Computed values

Within transition-state theory on r2SCAN+rVV10, tetrakis(dimethylamido)zirconium adsorbed on a full inhibitor layer of acetic acid (bound by AcOH + OH* → C2H3O2* + H2O; 4.5 per nm²), less one molecule per cell, on hydroxylated m-ZrO2(-111) surface (4.5 bridging OH/nm²) (1.33 nm² cell, gas at 10 Pa) (remark: not checked against measurements; with estimated vibrations) is found to have a log10 of the equilibrium fractional coverage by the intact molecule, ignoring reactions (250 °C) of -7.7.